Calculated properties

- MnSc2S4 (Fd-3m): DFT-r2SCAN field gradient Vzz (Mn) 0.006 ×10²¹ V/m², field gradient's asymmetry (Mn) 0.70, quadrupole coupling size (Mn) 0.044 MHz, highest NQR line (Mn) 0.012 MHz, field gradient Vzz (Sc) 0.155 ×10²¹ V/m², field gradient's asymmetry (Sc) 0.02
- ScPtP (#62): DFT-r2SCAN mean Bader charge (Sc) 1.64 e, mean Bader charge (Pt) -0.81 e, mean Bader charge (P) -0.82 e
- Ni2AuSe3 (#164): DFT-r2SCAN volume 17.9 Å³/atom
- Ac3Cu2CmO8 (#99): r2SCAN+U electrons per atom (filled shells, Cu 3d) 9.3, band centre from the Fermi level (filled shells, Cu 3d) -4.38 eV, electrons per atom (filled shells, Ac 6d) 1.1, band centre from the Fermi level (filled shells, Ac 6d) -2.66 eV, electrons per atom (filled shells, Ac 5f) 0.4, band centre from the Fermi level (filled shells, Ac 5f) -2.04 eV